DFT results

## dried amorphous SiO2, with strained, exposed Si and 1.4 free OH per nm², Si atom (in C3H9Si; bonded to 3 C, and to O of the surface) of the adsorbed product of the step O-H* + SiMe3(NMe2) → O-SiMe3* + HNMe2, coverage 0.69 per nm²
HSE06 ΔSCF on r2SCAN+rVV10 geometries results
remark: not checked against measurements; one small patch, and a learned potential made the glass; the surface is metastable, as it has a lower form; the product may have lower forms
ΔBE(Si 2p3/2) vs. Si bonded to N and 3 C in Me3SiNMe2(g): 0.48 eV